formula & space group & case & theory & remark & result \\
\hline
Al(CH3)3 adsorbed on the bare GaN(10$\bar{1}$0) surface & - & non-dissociative adsorption, θ = 1.01 nm⁻² & RPA@PBEsol//r²SCAN+rVV10 & not checked against measurements; partly dissociated, with a bond stretched by over 18%; counts from the monomer, though the vapour can be largely dimers; at best metastable, as a reacted form is lower in r2SCAN+rVV10 & E$_{ad}$ (negative values indicate attraction to the surface) -2.10 eV \\
a 5-atom Fe cluster on monolayer MoS2 & - & - & r²SCAN+rVV10 & this method missed its lab check; reactions weren't searched for, so a lower one may exist & ΔE (surface-bond-breaking vs lowest-energy intact configuration) -1.03 eV \\
SiClI$_{3}$* -> SiI$_{3}$* + Cl* on PtSi(011) with Si termination, in the b < a < c setting & - & - & RPBE//rev-vdW-DF2 & a pose with a barely broken bond is lower; the path may rise further; it probably has a faster way to split; only an estimate, as no saddle converged; the reactant is unbound in this method, so this means little & activation energy (E$_{a}$) relative to the adsorbed reactant state 0.10 eV \\
a free-standing (011) film of 8 cation layers cut from polar orthorhombic (Pca21) ZrO2 & - & polar axis c, with 2 × (O replaced by 2 F) on each face per 38 Å² cell & r²SCAN+rVV10 & not checked against measurements; includes the effect of the field from its faces' net charge; it may have no barrier to the lower form; rough, as the bare film leaves this phase; only metastable & substitution energy per O replaced with 2 F, relative to the clean slab, with HF as reactant and H$_{2}$O as by-product (negative if exothermic) -2.052 eV \\
the Σ51 (772)[1-10] symmetric tilt grain boundary in bcc Ta & - & - & r²SCAN & this method missed its lab check; may depend on the cell's size & E$_{GB}$ 1.317 J/m²; excess volume per area, ΔV/A 0.11 Å \\
gas-phase dissociative ionization e⁻ + FeCpCl(CO) → FeCpCl⁺ + CO + 2 e⁻ & - & - & B2GP-PLYP-D3(BJ)//ωB97X-D3(BJ) & not checked against measurements; a ground state's spin is unsure & thermochemical threshold at 0 K 8.89 eV \\
SiH$_{2}$(SiH$_{3}$)-SiH$_{3}$ + 2 HF (aqueous Si–Si cleavage, Si cluster model) & - & 3 extra explicit H2O, [preassociated etchant] = 1 M, direct route, no adduct & ωB97M-V/C-PCM//B3LYP-D4 & this method missed its lab check & complexation free energy at 25 °C (reactant complex minus separated reactants) 38.2 kJ/mol; Gibbs free energy of the transition state (Si–F formation, Si–Si cleavage and 5 H transfers) relative to the separated reactants at 25 °C 133.9 kJ/mol; product-complex free energy at 25 °C, referenced to the free reactants -44.7 kJ/mol \\
α-cristobalite SiO$_{2}$(101) slab terminated by 4.9 single Si–OH groups per nm² of surface & - & etch step (*CH2)(*O)2SiF + HF(g) + NH3(g) → (*CH2)(*O)SiF2 + *OH + NH3(g) (HF breaking the Si-O back bond, with NH3 as the proton's relay; CH2 in place of one of the site's O neighbours), lateral cell size: 1.63 nm² & HSE06-D3(BJ)//r²SCAN+rVV10 with a ωB97M-V cluster correction & r2SCAN+rVV10 missed its lab check on barriers; a better way to the gas may need less; a lower adsorbed state, with the proton already passed, may exist & effective activation energy E$_{a}$,eff (largest rise from any state to any subsequent state, desorption included) 1.59 eV \\
the gas-phase ion-pair formation e⁻ + Au(PF3) → Au⁺ + PF3⁻ + e⁻ & - & - & PBE0-D3(BJ)//ωB97X-D3(BJ) & not checked against measurements & thermochemical threshold at 0 K 10.30 eV \\
H-covered GaP(001)-2×2 & - & reaction Al(CH3)3(g) + H* → Al(CH3)2* + CH4(g) (exchange with a surface group; the molecule's C atom bonds to the surface group's H atom, and the rest of the molecule stays on the surface) at a surface P atom, one H on each dimer, 1.18 nm² cell & transition-state theory on r²SCAN+rVV10 & not checked against measurements & lg(r/s⁻¹) per free surface site, gas → TS, 1 Torr, 400 °C 1.3; lg(r/s⁻¹) per free surface site, gas → TS, 1 Torr, 550 °C 1.1; lg(r/s⁻¹) per free surface site, gas → TS, 1 Torr, 700 °C 1.0; log k (base 10, s⁻¹) referenced to the adsorbed state, T = 400 °C 6.6; log k (base 10, s⁻¹) referenced to the adsorbed state, T = 550 °C 7.6; log k (base 10, s⁻¹) referenced to the adsorbed state, T = 700 °C 8.4 \\
gas-phase dissociative electron attachment e⁻ + BMe2(NMe3) → BMe2⁻ + NMe3 & - & - & CCSD(T)//ωB97X-D3(BJ) & not checked against measurements & thermochemical threshold at 0 K 0.96 eV \\
a-InGaZnO$_{4}$ at a low density of 5.24 g/cm³ & - & O atom (neighbours Zn at 1.88 Å (which has 3 O), Zn at 2.00 Å (4 O), Zn at 2.03 Å (4 O), Zn at 2.06 Å (5 O)), pristine structure from quench run 5 & r²SCAN ΔSCF & not checked against measurements; a learned potential made the glass & O 1s core-level binding energy shift relative to the O average in the defect-free film 0.21 eV \\
Br$_{2}$ adsorbate on a clean RuAl(110) substrate & - & coverage 1.00 per nm², reacted: split into 2 × Br (on Ru), 1 Br-Br bond opened & r²SCAN+rVV10 & - & adsorption energy contribution from nonlocal vdW correlation -0.36 eV \\
CoSi & P213 & off-center N on Co's site & r²SCAN & not checked against measurements & formation energy relative to the most stable N site in the extreme Co-rich limit, where a native defect has zero formation energy 1.35 eV; formation energy relative to the most stable N site in the extreme Si-rich limit, where a native defect has zero formation energy 0.00 eV; defect formation energy relative to the lowest-energy N site, with chemical potentials halfway between their extremes 0.10 eV \\
Hf$_{0.75}$Zr$_{0.25}$O$_{2}$ in the tetragonal P42/nmc structure with La replacing 12.5% of the cations, charge-balanced by vacancies on 3.12% of the O sites & - & zero stress, one Hf$_{21}$Zr$_{7}$La$_{4}$O$_{62}$ special quasirandom structure (SQS) & GGA-PBEsol & not checked against measurements; the tetragonal cell is distorted, and is tetragonal only on average; nearer to cubic than to tetragonal & smallest pseudocubic lattice constant 5.140 Å; b$_{pc}$ (a$_{pc}$ ≤ b$_{pc}$ ≤ c$_{pc}$) 5.151 Å; longest pseudocubic lattice parameter 5.157 Å \\
Si(100)-(2×1), with one Cl on each dimer atom & - & reaction SiHCl3 → SiHCl2* + Cl* (opening one of the surface's Si-Si bonds), 1.18 nm² cell & r²SCAN+rVV10 & not checked against measurements & reaction energy before product desorption, relative to the separated reactants 1.79 eV \\